Crystal, Symmetry, Case, Theory, Remark, Result
Ru, P63/mmc, "ordered alloy with Ag on 1 of 16 Ru sites, neutral Ru15Ag cell of symmetry P-6m2", r²SCAN, good to about 1 Å³, volume change per Ag atom (from the pure host) 3.1 Å³
restructured bare (0001) surface of β-Si₃N₄ following adsorption of 12.0 chlorine atoms per square nanometer, -, 1.50 nm² slab cell, HSE06//r²SCAN+rVV10, "a rebuilt layer, which a real surface needn't reach", highest occupied level of the slab's upper half (relative to vacuum) -7.18 eV; lowest unoccupied level of the slab's upper half (relative to vacuum) -3.40 eV
amorphous In-Zn-O with In:Zn = 1:2, -, "In atom (bonded to 6 O at 2.08 to 2.31 Å), defect-free, melt-quenched sample 5", LAK on r²SCAN geometries, "such values missed their lab check, which had only other elements; a learned potential made the glass", quadrupole coupling C_Q of ¹¹⁵In 196 MHz
(101)-oriented alpha-cristobalite SiO₂ with 4.9 Q3 Si-OH surface sites per nm², -, "band of the bend of OH bonded to Si (mixed with the Si-O stretch of OH bonded to Si; motion of the slab's own bonds; the lower in wavenumber of 2 such; 2 modes per cell) at the reacting site after the step O-SiMe3* + MoO2Cl2 → O-MoO2Cl* + SiMe3Cl (earlier: SiMe3(NMe2) binds at O-H and loses NMe2 as HNMe2), 1.6 nm² per periodic cell", rev-vdW-DF2, "not checked against measurements; the product may have lower forms; less sure, as it couples to atoms that were held", "infrared intensity (per cell, field normal to the surface) 22 km/mol"
diamond cubic silicon, "Fd-3m, no. 227", "Sb–Si defect pair (Sb_{Si}–Siᵢ), overall spin moment 0 μB when the defect charge is +1, 1 μB when it is 0, metastable arrangement when it is +1", DD-r²SCAN, it has rearranged away from the named sites, mass-weighted displacement ΔQ between the charge states (+1/0) 1.31 amu^½ Å; largest displacement of an atom between the charge states (+1/0) 0.09 Å
"aqueous cleavage of the Sn-O bond of Sn(OH)₃-OIn(OH)₂(H₂O) (a cluster model of an oxide of In, Ga, Zn or Sn, such as IGZO or ITO) by H₃PO₄", -, "alternative path (not the lowest found) with the incoming ligand adding to the metal first, 3 extra explicit waters, 1 M etchant", LC-ωPBE-D3(BJ)/SMD//B3LYP-D4, "this method missed its lab check; the metal has fewer neighbors than in many solids, so may react far more easily than its film; the metal may hold too few waters; ωB97M-V's barriers on metals are below measured ones; forms with a further bridge, which can be much lower, were left out", Gibbs energy barrier at 25 °C (largest rise from the reactants or any minimum reached first) 62.5 kJ/mol
4H-SiC, P63mc, "B on C's site next to vanadium (V, which isn't a vacancy) on Si's site, 4H polytype, charge -1, spin 1/2, on the quasi-cubic site of C and the quasi-cubic site of Si, about Cs symmetry, nucleus: V with 3 C at 1.97 to 1.98 Å and 1 B at 2.00 Å, part of the defect and with the most spin", DD-PBE0 on HSE06 geometries, not checked against measurements; a mean over unlike nuclei or directions; sensitive to the k-mesh, quadrupole coupling eQVzz/h of ⁵¹V -6.56 MHz
α-quartz germania, "P3₁21, no. 152", "Al–Y defect pair (Al_{Ge}–Y_{Ge}), lowest formation energy configuration for each q", r²SCAN, not checked against measurements, transition level above valence band (0/-1) 1.77 eV; pressure coefficient of the transition level's height above the valence band (0/-1) 16 meV/GPa; pressure coefficient of the transition level's depth below the conduction band (0/-1) 25 meV/GPa
pristine monoclinic HfO₂(-111), -, "F atom (in F4W; bonded to W, and to Hf of the surface; F-W 2.02 Å, F-surface Hf 2.17 Å) of the adsorbed product of the step WF5* → WF4* + F* (earlier: WF6 dissociates at its bond to F), at a coverage of 0.76/nm²", PBEsol ΔSCF on r²SCAN+rVV10 geometries, "its lab check passed, but had no case like this; the product may have lower forms", "core-level F 1s binding energy (from the vacuum level of the adsorbate-free surface, calibrated to one measured line) 690.86 eV"
fluorinated (-111) facet of m-HfO₂ carrying 18.3 F per square nanometre, -, "reaction Hf* + 4 F* + Hdmae(g) → Hf vacancy + HfF3(dmae)(g) + HF(g) (dmae = 2-dimethylaminoethoxide) at a top Hf atom (originally bonded to 6 F; already out on the surface, 6.3 Å from its lattice site), 1.31 nm² supercell with the surface rebuilt", r²SCAN+rVV10, "this method missed its lab check on which materials etch; the surface has many rebuilt forms, and lower ones may exist; the surface is metastable, as it has a lower form", overall reaction energy per atom removed 2.24 eV
baddeleyite (zirconium dioxide), -, "Tc atom occupying a Zr lattice site (Tc_{Zr}), charge +1, spin 1, about C1 symmetry, nucleus: Zr with 7 O at 2.04 to 2.28 Å, 3.43 Å from the atom with the most spin", HSE06, hardly checked against measurements for such a metal; the isotropic part lacks core polarization, axial ⁹¹Zr hyperfine coupling b (A∥ = a + 2b) -0.75 MHz
InAl₃As₄, "P-43m, no. 215", "Ir atom occupying an In lattice site (Ir_{In}), alloy with ordered site occupancies", DD-RSH-CAM, "spin-orbit coupling matters here, and is left out; less sure for a partly filled d or f shell; a charge may not be stable", transition level above valence band (+2/+1) 0.24 eV; transition level below conduction band (+2/+1) 2.02 eV; transition level above valence band (-1/-2) 2.22 eV; transition level below conduction band (-1/-2) 0.03 eV
a-In–Ga–Zn–O with cation ratio In:Ga:Zn = 3:1:1, -, "In atom (bonded to 5 O and 1 H; to 5 O without the defect; 2.22 Å from the defect) at an O vacancy with one H 2.9 Å away (charge -1; as H on metal; the missing O was bonded to 2 In, 1 Ga and 1 Zn; the metals nearest to the vacant site are Ga at 1.4 Å, In at 2.0 Å, In at 2.2 Å, Zn at 2.4 Å and Ga at 3.2 Å)", r²SCAN, "such values missed their lab check, which had only other elements; a learned potential made the glass; the structure isn't a minimum in HSE06; it may ionize in a larger cell; metals trap two of the electrons, and in HSE06 such forms are almost never as stable as charge +1", quadrupole coupling C_Q of ¹¹⁵In 240 MHz; field-gradient asymmetry η 0.86
a-In–Ga–Zn–O with cation ratio In:Ga:Zn = 1:1:4, -, "O atom (bonded to 2 In and 2 Zn; 3.75 Å from the defect) at an O vacancy (charge 0; the missing O was bonded to 4 Zn; nearest metals Zn at 1.6 Å, Zn at 1.9 Å, Zn at 1.9 Å, Zn at 3.0 Å and In at 3.6 Å)", r²SCAN, such values missed their lab check; a learned potential made the glass, quadrupole coupling C_Q of ¹⁷O -3.82 MHz; field-gradient asymmetry η 0.23
niobium mononitride, "P-6m2, no. 187", "Ni atom occupying a Nb lattice site (Ni_{Nb}), chemical potentials bounded by the elemental phases or spontaneous vacancy formation, competing compounds not considered", RPBE on r²SCAN geometries, not checked against measurements, "solution energy (Nb-rich, Ni from bulk Ni) 3.21 eV; solution energy (N-rich, Ni from bulk Ni) 1.30 eV"
bixbyite scandia, -, "N atom occupying an O lattice site (N_{O}), net magnetization 0 μB (q = +1), 1 μB (q = 0)", r²SCAN + one-dimensional multiphonon theory with HSE06 coupling, "a lower electronic state was found; the carrier changes its orbital on the way; one vibration describes it poorly; such values missed their lab check badly, and real capture can be far faster", direct multiphonon capture cross-section at 300 K (hole capture at charge 0) 1.1e-17 cm²
reaction Ti(N(CH3)2)2Cl2* → Ti(CH3NCH2)(N(CH3)2)Cl2* + H* on Si-terminated C54-TiSi2(111) precovered with 8.8 Cl per nm², -, slab cell with a surface area of 1.36 nm², r²SCAN+rVV10//rev-vdW-DF2, "the same calculation in rev-vdW-DF2 missed its lab check on clean surfaces' barriers; the barrier may be too high, as the path starts above the reactants' lowest state; the surface itself rearranges; counts from the reactant's rearranged layer; the top may be too high, as its layer is in a higher form than the reactant's; the search may have missed a lower arrangement of the layer; may include a further rebuilding of the surface", energy of the transition state relative to the gas-phase reactant 1.14 eV
"Al₀.₆₇Sc₀.₃₃N with 8.33% of anion sites occupied by As, in the layered hexagonal form held flat", -, "stress-free, Al₃₂Sc₁₆N₄₄As₄ SQS supercell, one configuration", HSE06 on r²SCAN+rVV10 geometries, this method missed its lab check, theoretical band gap (counting any defect levels) 1.8 eV
amorphous-phase Zr₂Al₂O₇, -, one N2 molecule, transition-state theory on rev-vdW-DF2 on r²SCAN+rVV10 geometries, "not checked against measurements; a learned potential made the glass; for the intact gas, which may also react with the glass; uncertain by an order of magnitude or more; a real film may be far more permeable; in some cells the gas is partly an ion, which semilocal DFT favours, or one of the path's saddles is unconfirmed, so the barrier may be too low, or a lower path may be missing, or the barrier is only a lower bound for its path", "log10 of the permeability in mol/(m s Pa) (dilute gas, 25 °C, median over 5 cells) -99.6; log10 of the permeability in mol/(m s Pa) (dilute gas, 200 °C, median over 5 cells) -68.6; log10 of the permeability in mol/(m s Pa) (dilute gas, 400 °C, median over 5 cells) -52.9"
product-side complex on the gas-phase ligand-exchange pathway from TaHI₄ + SiH₄ to TaH₂I₃ + SiH₃I, -, multiplicity = 1, PBE0-D3(BJ)//ωB97X-D3(BJ), not checked against measurements, enthalpy at 298 K relative to the separated reactants 33.3 kJ/mol
the reaction TiI4* → TiI3* + I* on Al-terminated γ-TiAl(110) precovered with 8.8 CH3 per nm², -, 1.37 nm² cell, rev-vdW-DF2, this method missed its lab check on clean surfaces' barriers; the layer has a lower arrangement that the search missed; the surface itself rearranges; counts from the reactant's rearranged layer; the search may have missed a lower arrangement of the layer; may include a further rebuilding of the surface; the layer is metastable; it binds differently on the clean surface; DFT didn't follow the whole path; the clean surface's value is doubtful, "energy of the transition state less that on the clean surface, both relative to the gas 0.62 eV"
MoF₅ on the (110) surface of molybdenum precovered with 10.7 silicon atoms per nm², -, slab cell with a surface area of 1.12 nm², rev-vdW-DF2, this method missed its lab check on clean surfaces; a ligand has nearly left the adsorbed molecule, adsorption energy (negative if bound) -2.44 eV
amorphous Ga-Zn oxide (Ga:Zn = 2:1), -, "O atom (bonded to 3 Ga; 2.95 Å from the defect) at an O vacancy holding one H (charge -1; as H on metal; the missing O was bonded to 2 Ga and 1 Zn; nearest metals Ga at 1.8 Å, Ga at 1.9 Å, Ga at 3.1 Å, Ga at 3.1 Å and Zn at 3.3 Å)", r²SCAN, "not checked against measurements; a learned potential made the glass; metals trap two of the electrons; without the cell's charged background, about 0.2 eV higher per unit of positive charge; with the core hole its sign may differ", initial-state O 1s binding-energy shift (relative to its element's mean in the defect-free film) 0.48 eV; initial-state O 1s binding-energy shift (relative to the same atom without the defect) 0.07 eV
vapor-phase ligand metathesis of GaH₂(CH₃) with AlH₃ giving GaH₃ and AlH₂(CH₃), -, -, transition-state theory with Eckart tunneling on PBE0-D3(BJ)//ωB97X-D3(BJ), "not checked against measurements; overstated, as the saddle lies below the reactants; the pair may be trapped as a complex", "log10 of the rate constant in cm³ molecule⁻¹ s⁻¹ (100 °C, high-pressure limit) -9.3; log10 of the rate constant in cm³ molecule⁻¹ s⁻¹ (200 °C, high-pressure limit) -9.3; log10 of the rate constant in cm³ molecule⁻¹ s⁻¹ (300 °C, high-pressure limit) -9.5; log10 of the rate constant in cm³ molecule⁻¹ s⁻¹ (400 °C, high-pressure limit) -9.9"
single O atom inserted into amorphous Hf₄₁Si₁₁N₄₈, -, "in one cell, at the highest saddle of the easiest endless path, with nearby atoms Si 1.90, Hf 2.02, Hf 2.15 Å away", r²SCAN, a learned potential made the glass, imaginary vibrational frequency of O in the fixed host (lowest of three modes) 109 cm⁻¹; vibrational frequency of O in the fixed host (middle of three modes) 302 cm⁻¹; vibrational frequency of O in the fixed host (highest of three modes) 532 cm⁻¹
B/Re(0001) (single adatom), -, -, r²SCAN+rVV10, not checked against measurements, adsorption energy from the free atom (negative if bound) -6.419 eV
Ta, P42/mnm, "He trapped at a vacancy, the lowest of the inequivalent Ta sites", PBEsol on rescaled r²SCAN geometries, not checked against measurements, log10 of the vacancies per host atom needed to trap half of the He (100 °C) -19.6; log10 of the vacancies per host atom needed to trap half of the He (400 °C) -11.0; log10 of the vacancies per host atom needed to trap half of the He (800 °C) -7.1
bond scission in CH₃O* yielding CH₃* + O* on Si-terminated HfSi(210) (axes chosen so that b < c < a), -, -, harmonic transition-state theory on RPBE//rev-vdW-DF2, a structure isn't fully relaxed, "log10 of the forward rate constant in s⁻¹ (200 °C) -4.2; log10 of the forward rate constant in s⁻¹ (300 °C) -1.2; log10 of the forward rate constant in s⁻¹ (400 °C) 0.8; log10 of the backward rate constant in s⁻¹ (300 °C, per site at unit coverages) -3.8"
MgZnSe₂, "P-4m2, no. 115", "P atom occupying a Se lattice site (P_{Se}), ordered alloy, chemical potentials referenced to the elemental phases", r²SCAN+rVV10 with HSE06 band edges, not checked against measurements, formation energy with Fermi level in mid gap 2.21 eV; most stable charge with Fermi level in mid gap -1 e
a-In–Ga–Zn–O with cation ratio In:Ga:Zn = 2:1:2, -, hydroxyl's O at interstitial H (charge +1), r²SCAN with a full core hole, such values missed their lab check; a learned potential made the glass; some sites aren't minima in HSE06; some sites include a lasting rearrangement of the glass, "shift of the onset of the O K-edge absorption (relative to the same atom without the defect, mean over the 6 sites where it's bonded to 2 In and 1 Zn) 1.90 eV; shift of the onset of the O K-edge absorption (relative to the same atom without the defect, mean over the 4 sites where it's bonded to 1 In and 1 Zn) 1.56 eV; shift of the onset of the O K-edge absorption (relative to the same atom without the defect, mean over the 4 sites where it's bonded to 1 In and 2 Zn) 2.02 eV; shift of the centroid of the O K-edge absorption (relative to the same atom without the defect, mean over 28 sites) 1.00 eV; shift of the centroid of the O K-edge absorption (relative to the same atom without the defect, lowest of 28 sites) 0.58 eV; shift of the centroid of the O K-edge absorption (relative to the same atom without the defect, highest of 28 sites) 1.50 eV"
reaction Ir(hfac)(CO)2* → Ir(CO)2* + hfac* on Ir(211) precovered with 2.2 Si per nm², -, "1.82 nm² cell, hfac: hexafluoroacetylacetonate", rev-vdW-DF2, "the barrier may be too high, as the path starts above the reactants' lowest state; the saddle has no imaginary mode on a rigid slab", Ir-O distance in the transition state (breaking bond) 2.48 Å; net Bader charge on the adsorbate in the transition state -2.27 e; zero-point correction to the forward barrier -0.05 eV
amorphous In-Ga-O with In:Ga = 1:2, -, "O atom (bonded to 1 In and 2 Ga; 3.28 Å from the defect) at an O vacancy holding one H (charge -1; as H on metal; the missing O was bonded to 1 In and 2 Ga; nearest metals Ga at 1.7 Å, Ga at 1.9 Å, In at 2.2 Å, In at 3.2 Å and Ga at 3.5 Å)", LAK on r²SCAN geometries, "such values missed their lab check; a learned potential made the glass; the structure isn't a minimum in HSE06; metals trap two of the electrons, and in HSE06 such forms are almost never as stable as charge +1; the sign means little, as η is near 1", quadrupole coupling C_Q of ¹⁷O 3.79 MHz